Computed values

Te-Ag glass (14 at.% Ag, balance Te) by r2SCAN+rVV10 (remark: a learned potential made the glass) -> mass density 6.33 g/cc
silicon calcium yttrium oxide glass (Ca/(Si+Ca+Y) = 0.17, Y/(Si+Ca+Y) = 0.11) by r2SCAN+rVV10 (remark: a learned potential made the glass) -> ε∞ 2.49, static relative permittivity 6.30